Relaxed structures from a DFT study of Mn on Pt's site at the 1/2⟨110⟩ 60° dislocation in Pt (Fm-3m)

They can include metastable forms and reference structures, such as a clean host or a free molecule. Learned potentials proposed many of the starting structures, and made any amorphous part.

The defect in the dipole's cell (MnPt629, net moment 3.8 μB), relaxed in PBEsol with the first 423 atoms held:
630
Lattice="42.2779 0 -0.6929 1.1936 27.1104 0.6847 0 0 8.3149" pbc="T T T"
Pt 24.826 0.915 -0.37
Pt 19.886 1.14 -0.294
Pt 26.504 3.087 -0.287
Pt 40.86 10.074 -0.264
Pt 42.398 12.442 -0.335
Pt 14.929 1.365 -0.198
Pt 28.166 5.28 -0.194
Pt 23.306 5.441 -0.23
Pt 25.012 7.633 -0.173
Pt 39.349 7.726 -0.17
Pt 41.211 3.319 -0.053
Pt 33.006 5.25 -0.098
Pt 37.839 5.403 -0.083
Pt 29.799 7.508 -0.136
Pt 34.577 7.553 -0.115
Pt 26.667 9.852 -0.117
Pt 39.685 1.034 0.012
Pt 36.293 3.096 -0.031
Pt 23.578 12.271 -0.046
Pt 20.491 14.74 0.061
Pt 6.497 8.136 0.16
Pt 19.104 19.406 0.208
Pt 20.867 21.591 0.25
Pt 3.283 10.302 0.276
Pt 22.611 23.738 0.27
Pt 1.832 7.935 0.397
Pt 19.376 26.111 0.375
Pt 3.902 3.552 0.641
Pt 0.425 5.613 0.55
Pt 2.385 1.282 0.67
Pt 5.384 5.79 0.67
Pt 7.409 1.505 0.841
Pt 22.359 1.022 1.047
Pt 17.409 1.259 1.143
Pt 24.053 3.176 1.091
Pt 12.444 1.446 1.191
Pt 28.954 3.017 1.151
Pt 19.124 3.394 1.151
Pt 9.064 3.68 1.159
Pt 30.59 5.237 1.244
Pt 25.738 5.352 1.16
Pt 20.866 5.542 1.173
Pt 15.929 5.752 1.247
Pt 27.405 7.556 1.227
Pt 22.625 7.728 1.214
Pt 41.734 7.829 1.162
Pt 33.849 3.011 1.324
Pt 14.135 3.605 1.255
Pt 35.419 5.313 1.308
Pt 40.266 5.507 1.277
Pt 10.762 5.854 1.346
Pt 32.19 7.507 1.269
Pt 36.963 7.631 1.253
Pt 17.899 7.949 1.26
Pt 13.284 8.148 1.343
Pt 24.306 9.941 1.27
Pt 19.616 10.17 1.302
Pt 42.171 1.156 1.377
Pt 38.747 3.204 1.353
Pt 8.763 8.133 1.436
Pt 14.958 10.408 1.369
Pt 21.236 12.392 1.36
Pt 16.558 12.638 1.411
Pt 2.049 26.11 1.411
Pt 7.009 26.345 1.436
Pt 10.299 10.499 1.458
Pt 11.866 12.784 1.473
Pt 18.149 14.861 1.467
Pt 13.451 15.044 1.499
Pt 8.742 15.061 1.545
Pt 19.773 17.083 1.526
Pt 15.062 17.283 1.539
Pt 10.327 17.362 1.539
Pt 7.154 19.589 1.536
Pt 3.893 21.74 1.505
Pt 8.726 21.892 1.52
Pt 5.439 24.047 1.453
Pt 5.625 10.413 1.583
Pt 7.17 12.741 1.56
Pt 4.032 14.919 1.631
Pt 5.595 17.263 1.58
Pt 21.477 19.298 1.577
Pt 2.381 19.417 1.591
Pt 16.719 19.502 1.596
Pt 11.931 19.631 1.558
Pt 13.566 21.857 1.617
Pt 10.327 24.161 1.561
Pt 4.186 8.041 1.68
Pt 0.937 10.184 1.742
Pt 2.468 12.557 1.679
Pt 18.426 21.693 1.653
Pt 20.14 23.853 1.695
Pt 15.229 24.049 1.711
Pt 21.849 25.993 1.715
Pt 11.971 26.372 1.709
Pt 16.908 26.219 1.792
Pt 2.878 5.714 1.933
Pt 1.406 3.435 2.005
Pt 4.893 1.414 2.082
Pt 41.839 25.987 2.124
Pt 6.46 3.672 2.175
Pt 24.826 0.915 2.402
Pt 42.398 12.442 2.437
Pt 19.886 1.14 2.478
Pt 9.943 1.492 2.474
Pt 26.504 3.087 2.484
Pt 21.594 3.28 2.498
Pt 23.306 5.441 2.541
Pt 40.859 10.074 2.507
Pt 14.929 1.365 2.573
Pt 16.637 3.508 2.587
Pt 28.166 5.28 2.577
Pt 18.411 5.65 2.59
Pt 8.079 5.824 2.644
Pt 29.799 7.508 2.636
Pt 25.012 7.633 2.599
Pt 39.349 7.726 2.602
Pt 20.252 7.835 2.617
Pt 36.293 3.096 2.741
Pt 41.211 3.319 2.719
Pt 11.615 3.668 2.662
Pt 33.006 5.25 2.674
Pt 37.839 5.403 2.688
Pt 13.394 5.828 2.683
Pt 34.577 7.553 2.657
Pt 15.576 8.061 2.684
Pt 26.667 9.852 2.654
Pt 21.955 10.049 2.667
Pt 17.285 10.295 2.717
Pt 23.578 12.271 2.726
Pt 39.685 1.034 2.783
Pt 11.017 8.177 2.773
Pt 12.629 10.482 2.798
Pt 18.898 12.518 2.77
Pt 14.214 12.732 2.826
Pt 20.491 14.74 2.833
Pt 2.986 23.939 2.84
Pt 4.534 26.236 2.789
Pt 6.497 8.136 2.932
Pt 7.97 10.47 2.898
Pt 9.519 12.784 2.899
Pt 15.803 14.967 2.87
Pt 11.096 15.078 2.904
Pt 17.423 17.193 2.923
Pt 7.96 17.331 2.938
Pt 12.695 17.344 2.923
Pt 4.767 19.512 2.939
Pt 9.541 19.634 2.925
Pt 1.466 21.637 2.916
Pt 6.312 21.83 2.886
Pt 11.142 21.902 2.95
Pt 7.883 24.131 2.87
Pt 9.486 26.403 2.935
Pt 3.283 10.302 3.048
Pt 4.817 12.664 3.001
Pt 6.387 15.004 2.968
Pt 3.231 17.173 3.01
Pt 19.104 19.406 2.98
Pt 14.325 19.58 2.967
Pt 20.867 21.591 3.021
Pt 15.994 21.783 3.035
Pt 22.611 23.738 3.042
Pt 12.779 24.121 3.044
Pt 1.679 14.814 3.077
Pt 17.681 23.958 3.103
Pt 19.376 26.111 3.147
Pt 1.832 7.935 3.169
Pt 14.443 26.308 3.173
Pt 0.425 5.613 3.322
Pt 2.385 1.282 3.441
Pt 3.902 3.552 3.412
Pt 5.385 5.79 3.442
Pt 7.409 1.505 3.613
Pt 22.359 1.022 3.818
Pt 17.409 1.259 3.915
Pt 28.954 3.017 3.923
Pt 24.053 3.176 3.863
Pt 19.124 3.394 3.923
Pt 9.064 3.68 3.931
Pt 25.738 5.352 3.931
Pt 20.866 5.543 3.944
Pt 41.734 7.829 3.933
Pt 12.444 1.446 3.963
Pt 14.135 3.605 4.027
Pt 30.59 5.237 4.016
Pt 40.266 5.507 4.048
Pt 15.929 5.752 4.018
Pt 32.19 7.507 4.04
Pt 27.405 7.556 3.998
Pt 36.963 7.631 4.025
Pt 22.625 7.728 3.986
Pt 17.9 7.949 4.032
Pt 24.306 9.941 4.042
Pt 42.171 1.156 4.149
Pt 33.849 3.011 4.096
Pt 38.747 3.204 4.125
Pt 35.419 5.313 4.079
Pt 10.763 5.854 4.118
Pt 13.284 8.148 4.114
Pt 19.616 10.17 4.074
Pt 14.958 10.408 4.14
Pt 21.236 12.392 4.132
Pt 8.763 8.133 4.208
Pt 10.299 10.499 4.23
Pt 16.558 12.638 4.183
Pt 11.866 12.784 4.245
Pt 18.149 14.861 4.239
Pt 5.439 24.047 4.225
Pt 2.049 26.11 4.182
Pt 7.009 26.345 4.208
Pt 7.17 12.741 4.331
Pt 13.451 15.044 4.271
Pt 8.742 15.061 4.316
Pt 19.773 17.083 4.298
Pt 15.062 17.283 4.311
Pt 10.327 17.362 4.311
Pt 21.477 19.298 4.349
Pt 7.153 19.589 4.308
Pt 11.931 19.631 4.33
Pt 3.893 21.74 4.277
Pt 8.726 21.892 4.292
Pt 10.327 24.161 4.332
Pt 5.625 10.413 4.355
Pt 2.468 12.557 4.45
Pt 4.032 14.919 4.403
Pt 5.595 17.263 4.352
Pt 2.381 19.417 4.362
Pt 16.719 19.502 4.367
Pt 18.426 21.693 4.425
Pt 13.566 21.857 4.389
Pt 4.186 8.041 4.452
Pt 0.937 10.184 4.514
Pt 20.14 23.853 4.467
Pt 15.229 24.049 4.482
Pt 21.849 25.992 4.487
Pt 11.971 26.372 4.48
Pt 16.908 26.219 4.564
Pt 2.878 5.714 4.705
Pt 1.406 3.435 4.777
Pt 4.894 1.414 4.854
Pt 6.46 3.672 4.947
Pt 41.839 25.987 4.895
Pt 24.826 0.915 5.174
Pt 19.886 1.14 5.25
Pt 9.943 1.492 5.246
Pt 42.398 12.442 5.208
Pt 14.929 1.365 5.345
Pt 26.504 3.087 5.256
Pt 21.594 3.28 5.27
Pt 28.166 5.28 5.349
Pt 23.306 5.441 5.313
Pt 40.859 10.074 5.279
Pt 16.638 3.508 5.359
Pt 11.615 3.668 5.433
Pt 33.006 5.25 5.445
Pt 18.412 5.65 5.362
Pt 8.079 5.824 5.416
Pt 29.799 7.508 5.408
Pt 25.012 7.633 5.37
Pt 34.577 7.553 5.428
Pt 39.349 7.726 5.373
Pt 20.252 7.835 5.389
Pt 26.667 9.852 5.426
Pt 21.955 10.049 5.439
Pt 36.293 3.096 5.513
Pt 41.211 3.319 5.491
Pt 37.839 5.403 5.46
Pt 13.394 5.828 5.455
Pt 15.576 8.061 5.456
Pt 11.017 8.177 5.545
Pt 17.285 10.295 5.489
Pt 23.578 12.271 5.498
Pt 18.898 12.518 5.542
Pt 39.685 1.034 5.555
Pt 12.629 10.482 5.569
Pt 14.214 12.732 5.597
Pt 20.491 14.74 5.604
Pt 15.803 14.967 5.641
Pt 2.986 23.939 5.612
Pt 7.883 24.131 5.642
Pt 4.534 26.236 5.56
Pt 6.497 8.136 5.703
Pt 7.97 10.47 5.67
Pt 9.519 12.784 5.67
Pt 6.387 15.004 5.739
Pt 11.096 15.078 5.675
Pt 17.423 17.193 5.695
Pt 7.96 17.331 5.71
Pt 12.695 17.344 5.695
Pt 4.767 19.512 5.711
Pt 9.541 19.634 5.697
Pt 14.325 19.58 5.739
Pt 1.465 21.637 5.688
Pt 6.312 21.83 5.658
Pt 11.142 21.902 5.722
Pt 9.486 26.403 5.706
Pt 3.283 10.302 5.819
Pt 4.817 12.664 5.772
Pt 1.679 14.814 5.848
Pt 3.231 17.173 5.782
Pt 19.104 19.406 5.751
Pt 20.867 21.591 5.793
Pt 15.994 21.783 5.807
Pt 22.61 23.738 5.813
Pt 12.779 24.121 5.815
Pt 1.832 7.935 5.94
Pt 17.68 23.958 5.875
Pt 19.376 26.111 5.919
Pt 14.443 26.308 5.944
Pt 0.425 5.613 6.093
Pt 2.385 1.282 6.213
Pt 3.902 3.552 6.184
Pt 5.385 5.79 6.213
Pt 7.409 1.505 6.384
Pt 22.359 1.022 6.59
Pt 24.053 3.176 6.634
Pt 17.409 1.259 6.687
Pt 12.444 1.446 6.735
Pt 28.954 3.017 6.695
Pt 19.124 3.394 6.695
Pt 9.064 3.68 6.702
Pt 25.738 5.352 6.703
Pt 20.866 5.543 6.716
Pt 41.734 7.829 6.705
Pt 14.135 3.605 6.798
Pt 30.59 5.237 6.788
Pt 40.266 5.507 6.82
Pt 15.929 5.752 6.79
Pt 32.19 7.507 6.812
Pt 27.405 7.556 6.77
Pt 36.963 7.631 6.797
Pt 22.625 7.728 6.758
Pt 17.9 7.949 6.803
Pt 24.306 9.941 6.814
Pt 19.616 10.17 6.846
Pt 42.171 1.156 6.921
Pt 33.849 3.011 6.867
Pt 38.747 3.204 6.897
Pt 35.419 5.313 6.851
Pt 10.762 5.854 6.889
Pt 13.284 8.148 6.886
Pt 14.958 10.408 6.912
Pt 21.236 12.392 6.904
Pt 8.763 8.133 6.98
Pt 10.299 10.499 7.002
Pt 16.558 12.638 6.954
Pt 11.866 12.784 7.017
Pt 18.149 14.861 7.011
Pt 13.451 15.044 7.042
Pt 3.893 21.74 7.048
Pt 5.439 24.047 6.996
Pt 2.049 26.11 6.954
Pt 7.009 26.345 6.979
Pt 5.625 10.413 7.126
Pt 7.17 12.741 7.103
Pt 8.742 15.061 7.088
Pt 19.773 17.083 7.07
Pt 5.595 17.263 7.123
Pt 15.062 17.283 7.083
Pt 10.327 17.362 7.083
Pt 21.477 19.298 7.12
Pt 2.381 19.417 7.134
Pt 16.719 19.502 7.139
Pt 7.153 19.589 7.08
Pt 11.931 19.631 7.101
Pt 8.726 21.892 7.063
Pt 10.327 24.161 7.104
Pt 4.186 8.041 7.224
Pt 2.468 12.557 7.222
Pt 4.032 14.919 7.174
Pt 18.426 21.693 7.196
Pt 13.566 21.857 7.16
Pt 20.14 23.853 7.239
Pt 0.937 10.184 7.286
Pt 15.229 24.049 7.254
Pt 21.849 25.992 7.259
Pt 16.908 26.219 7.336
Pt 11.971 26.372 7.252
Pt 1.406 3.435 7.549
Pt 2.878 5.714 7.477
Pt 4.893 1.414 7.625
Pt 6.46 3.672 7.718
Pt 41.839 25.987 7.667
Pt 9.943 1.492 8.018
Pt 21.594 3.28 8.042
Pt 16.637 3.508 8.131
Pt 18.411 5.65 8.134
Pt 11.615 3.668 8.205
Pt 8.079 5.824 8.187
Pt 13.393 5.828 8.227
Pt 20.252 7.835 8.16
Pt 15.576 8.061 8.227
Pt 21.955 10.049 8.211
Pt 11.017 8.177 8.317
Pt 17.285 10.295 8.261
Pt 12.629 10.482 8.341
Pt 18.898 12.518 8.314
Pt 4.533 26.236 8.332
Pt 7.97 10.47 8.442
Pt 14.214 12.732 8.369
Pt 9.519 12.784 8.442
Pt 15.803 14.967 8.413
Pt 11.096 15.078 8.447
Pt 6.312 21.83 8.429
Pt 2.986 23.939 8.384
Pt 7.883 24.131 8.414
Pt 4.817 12.664 8.544
Pt 6.387 15.004 8.511
Pt 17.423 17.193 8.467
Pt 7.96 17.331 8.482
Pt 12.695 17.344 8.467
Pt 4.767 19.512 8.483
Pt 9.541 19.634 8.468
Pt 14.325 19.58 8.511
Pt 1.465 21.637 8.46
Pt 11.142 21.902 8.493
Pt 9.485 26.403 8.478
Pt 1.679 14.814 8.62
Pt 3.231 17.173 8.554
Pt 15.994 21.783 8.578
Pt 17.68 23.958 8.647
Pt 12.779 24.121 8.587
Pt 14.443 26.308 8.716
Pt 29.763 0.766 -0.284
Pt 39.256 14.591 -0.259
Pt 36.134 9.883 -0.159
Pt 37.695 12.229 -0.21
Pt 31.406 2.979 -0.137
Pt 31.404 9.782 -0.118
Pt 28.276 12.087 -0.077
Pt 32.987 12.095 -0.123
Pt 29.86 14.349 -0.051
Pt 34.553 14.427 -0.136
Pt 34.725 0.798 -0.013
Pt 25.17 14.497 0.011
Pt 31.438 16.672 -0.033
Mn 32.955 19.034 -0.021
Pt 26.772 16.728 0.053
Pt 22.112 16.963 0.119
Pt 28.451 18.985 0.077
Pt 31.017 21.276 0.074
Pt 23.83 19.185 0.162
Pt 25.82 21.384 0.175
Pt 27.611 23.528 0.166
Pt 29.295 25.689 0.234
Pt 32.686 23.459 0.264
Pt 24.327 25.874 0.278
Pt 34.33 25.635 0.586
Pt 36.347 21.342 0.764
Pt 37.83 23.588 0.784
Pt 42.799 23.824 0.781
Pt 39.349 25.862 0.752
Pt 41.306 21.531 0.869
Pt 27.291 0.827 1.024
Pt 39.893 19.21 1.015
Pt 40.048 12.332 1.115
Pt 41.606 14.703 1.061
Pt 38.44 16.848 1.142
Pt 38.498 9.972 1.181
Pt 35.34 12.146 1.223
Pt 36.906 14.486 1.193
Pt 35.181 19.015 1.219
Pt 32.25 0.737 1.262
Pt 29.036 9.792 1.271
Pt 33.769 9.815 1.254
Pt 30.634 12.065 1.29
Pt 25.925 12.168 1.325
Pt 32.21 14.378 1.295
Pt 33.748 16.711 1.285
Pt 37.201 0.908 1.406
Pt 27.514 14.402 1.368
Pt 22.83 14.614 1.423
Pt 29.101 16.655 1.395
Pt 30.73 18.956 1.397
Pt 24.442 16.839 1.476
Pt 26.153 19.073 1.508
Pt 28.368 21.304 1.507
Pt 33.646 21.302 1.542
Pt 30.134 23.467 1.532
Pt 23.327 21.484 1.603
Pt 25.102 23.625 1.605
Pt 26.808 25.768 1.62
Pt 0.868 17.07 1.682
Pt 31.795 25.648 1.723
Pt 35.28 23.468 2.025
Pt 36.845 25.731 2.113
Pt 40.324 23.708 2.187
Pt 42.273 19.315 2.333
Pt 38.85 21.427 2.261
Pt 40.789 16.961 2.445
Pt 29.762 0.766 2.488
Pt 39.256 14.59 2.513
Pt 37.529 19.104 2.498
Pt 31.406 2.978 2.635
Pt 36.134 9.879 2.611
Pt 32.987 12.086 2.647
Pt 37.695 12.227 2.561
Pt 34.557 14.4 2.638
Pt 36.089 16.739 2.605
Pt 31.404 9.781 2.654
Pt 28.279 12.092 2.694
Pt 29.863 14.356 2.72
Pt 31.426 16.645 2.736
Pt 32.963 18.997 2.716
Pt 34.723 0.797 2.759
Pt 25.17 14.496 2.782
Pt 26.769 16.727 2.824
Pt 30.985 21.272 2.842
Pt 22.111 16.963 2.891
Pt 28.44 18.985 2.856
Pt 23.83 19.184 2.935
Pt 25.811 21.382 2.945
Pt 27.607 23.527 2.936
Pt 32.674 23.459 3.036
Pt 29.293 25.689 3.005
Pt 24.327 25.874 3.049
Pt 34.327 25.634 3.358
Pt 36.336 21.343 3.534
Pt 39.346 25.86 3.524
Pt 41.305 21.532 3.64
Pt 37.824 23.586 3.556
Pt 42.799 23.824 3.553
Pt 27.29 0.827 3.795
Pt 41.606 14.703 3.833
Pt 39.897 19.209 3.784
Pt 40.048 12.331 3.887
Pt 38.436 16.845 3.911
Pt 32.247 0.735 4.034
Pt 29.035 9.794 4.042
Pt 33.768 9.81 4.026
Pt 38.498 9.971 3.953
Pt 35.343 12.129 3.997
Pt 36.906 14.483 3.963
Pt 35.211 19.003 4.031
Pt 30.634 12.064 4.062
Pt 25.926 12.167 4.096
Pt 27.514 14.403 4.14
Pt 32.21 14.361 4.068
Pt 33.75 16.677 4.07
Pt 37.198 0.906 4.177
Pt 22.829 14.614 4.194
Pt 29.096 16.655 4.169
Pt 24.441 16.837 4.248
Pt 30.724 18.953 4.182
Pt 26.149 19.073 4.284
Pt 28.344 21.305 4.279
Pt 33.633 21.299 4.31
Pt 30.123 23.464 4.304
Pt 23.322 21.484 4.375
Pt 25.099 23.624 4.377
Pt 26.807 25.767 4.392
Pt 0.868 17.07 4.454
Pt 31.79 25.646 4.496
Pt 35.261 23.458 4.799
Pt 36.835 25.724 4.884
Pt 38.852 21.427 5.031
Pt 40.322 23.708 4.959
Pt 42.272 19.315 5.104
Pt 40.788 16.961 5.216
Pt 29.761 0.766 5.26
Pt 37.696 12.227 5.333
Pt 39.256 14.59 5.284
Pt 37.54 19.102 5.264
Pt 31.406 2.978 5.406
Pt 31.404 9.781 5.426
Pt 36.134 9.879 5.385
Pt 32.987 12.086 5.421
Pt 34.557 14.403 5.405
Pt 36.092 16.739 5.384
Pt 34.722 0.795 5.53
Pt 28.279 12.093 5.466
Pt 29.863 14.357 5.493
Pt 31.426 16.65 5.509
Pt 25.17 14.497 5.554
Pt 26.771 16.728 5.599
Pt 28.451 18.986 5.62
Pt 32.957 19.014 5.559
Pt 30.97 21.269 5.619
Pt 22.112 16.963 5.663
Pt 23.83 19.184 5.705
Pt 25.809 21.383 5.719
Pt 27.604 23.526 5.71
Pt 32.661 23.449 5.811
Pt 29.29 25.688 5.777
Pt 24.326 25.874 5.821
Pt 34.322 25.63 6.129
Pt 36.35 21.339 6.305
Pt 37.826 23.587 6.326
Pt 42.798 23.825 6.324
Pt 39.346 25.861 6.295
Pt 41.306 21.531 6.412
Pt 27.291 0.827 6.567
Pt 41.606 14.703 6.604
Pt 39.894 19.209 6.558
Pt 38.498 9.972 6.725
Pt 40.048 12.332 6.659
Pt 36.906 14.486 6.734
Pt 38.44 16.847 6.682
Pt 32.248 0.736 6.805
Pt 29.036 9.793 6.813
Pt 33.769 9.815 6.799
Pt 30.634 12.066 6.833
Pt 35.34 12.146 6.771
Pt 32.21 14.377 6.841
Pt 35.205 19.01 6.824
Pt 37.2 0.907 6.948
Pt 25.925 12.167 6.867
Pt 27.514 14.403 6.911
Pt 29.105 16.656 6.943
Pt 33.745 16.713 6.854
Pt 22.83 14.615 6.966
Pt 24.443 16.84 7.02
Pt 30.745 18.961 6.989
Pt 26.155 19.074 7.055
Pt 28.361 21.304 7.053
Pt 33.663 21.279 7.086
Pt 23.325 21.484 7.147
Pt 30.128 23.465 7.077
Pt 25.101 23.625 7.149
Pt 0.868 17.07 7.225
Pt 26.808 25.768 7.164
Pt 31.792 25.646 7.267
Pt 35.275 23.459 7.571
Pt 40.324 23.708 7.73
Pt 36.84 25.728 7.655
Pt 38.854 21.426 7.804
Pt 42.272 19.315 7.877
Pt 40.789 16.961 7.988
Pt 37.533 19.104 8.042
Pt 36.1 16.74 8.153
